## ferroelectric orthorhombic hafnium oxide, Ta_Hf-Hᵢ, charge -3, spin 1/2, about C1 symmetry, nucleus: H with 1 Ta at 1.79 Å and 2 Hf at 2.04 to 2.22 Å, part of the defect, 1.79 Å from the atom with the most spin
r2SCAN on HSE06 geometries results
remark: the electron may be partly the host's own
isotropic ¹H hyperfine coupling a: -29.5 MHz
axial ¹H hyperfine coupling b (A∥ = a + 2b): -7.17 MHz
net spin on the atom (in its Voronoi cell): 0.065 electrons

## h-boron nitride [#194], Si_B-Hᵢ, at the measured lattice, charge +1, spin 1/2, about Cs symmetry, nucleus: H with 1 N at 1.03 Å, part of the defect, 2.24 Å from the atom with the most spin
DFT-HSE06 results
remark: this charge is never the stable one
isotropic ¹H hyperfine coupling a: 26.2 MHz
axial ¹H hyperfine coupling b (A∥ = a + 2b): 3.02 MHz
net spin on the atom (in its Voronoi cell): 0.020 electrons
net s spin on the atom (in its PAW sphere): 0.006 electrons
net p spin on the atom (in its PAW sphere): 0.001 electrons